harmonic transition-state theory on r²SCAN+rVV10//rev-vdW-DF2 gives the reaction iPr-amd* → CH3CH(CH3)NC(CH2)NCH(CH3)CH3* + H* on Al/Cu-terminated η2-CuAl(001) (axes b < c < a) (iPr-amd: N,N'-diisopropylacetamidinate) (remark: the same calculation in rev-vdW-DF2 missed its lab check on barriers) a log10 of the forward rate coefficient in s⁻¹ at 200 °C of -1.4, a log10 of the forward rate coefficient in s⁻¹ at 300 °C of 1.1, a log10 of the forward rate coefficient in s⁻¹ at 400 °C of 2.9 and a log₁₀(k_−1/s⁻¹), reverse step, per site with θ = 1 for each reacting adsorbate, T = 300 °C of 4.2.

optB88-vdW//rev-vdW-DF2 predicts that the reaction HCOOH* → HCOO* + H* on Ru(10-15) precovered with 2.4 Me-amd per nm² (1.69 nm² cell, Me-amd: N,N'-dimethylacetamidinate) (remark: the same calculation in rev-vdW-DF2 missed its lab check on clean surfaces' barriers; the clean surface's cell may differ in width) has a coverage-induced shift of the transition-state energy from its clean-surface value, both relative to the gas phase of 0.29 eV.

PBEsol (partly with r²SCAN force constants) + T-matrix and Boltzmann transport gives Re on a lattice site in diamond (carbon) (charge state +1, 2 unpaired electrons, free-carrier scattering neglected, defect concentration 1 × 10²⁰ cm⁻³) (remark: the same calculation in r2SCAN missed its lab check on dopants that give free carriers; leaves out scattering by the defect's spin or reorientation; from a small supercell, whose images affect the defect strongly) a mean phonon scattering rate at 4 THz due solely to defect-induced IFC changes of 0.70 ns⁻¹, a mean phonon scattering rate at 6 THz due solely to defect-induced IFC changes of 4.0 ns⁻¹, a mean phonon scattering rate at 8 THz due solely to defect-induced IFC changes of 16 ns⁻¹, a mean phonon scattering rate at 12 THz due solely to defect-induced IFC changes of 300 ns⁻¹, a mean phonon scattering rate at 16 THz due solely to defect-induced IFC changes of 200 ns⁻¹ and a mean phonon scattering rate at 24 THz due solely to defect-induced IFC changes of 110 ns⁻¹.

DFT (r2SCAN) gives a Ga atom (bonded to 5 O; 3.79 Å from the defect) at an O vacancy (charge +2; the missing O was bonded to 4 In; nearest metals In at 2.2 Å, In at 2.4 Å, In at 2.5 Å, In at 2.5 Å and In at 3.0 Å) in amorphous indium gallium zinc oxide with an atomic ratio of In:Ga:Zn = 3:2:1 (remark: such values missed their lab check; a learned potential made the glass) a quadrupole interaction constant C_Q of the ⁷¹Ga nucleus of -16.0 MHz and a η_Q of 0.75.